First-principles data

Formula; Functional; DOS within ~0.2 eV of EF [states/eV per atom]; Average band velocity magnitude at EF [10⁵ m/s]
3R-NbS₂; MS2; 0.916; 2.225